Computed values

| Compound | Case | Method | Electron affinity [eV] |
|---|---|---|---|
| zincblende magnesium selenide | (110) facet, top layer MgSe, then MgSe, from the bulk band edges | HSE06 hybrid DFT | 3.22 |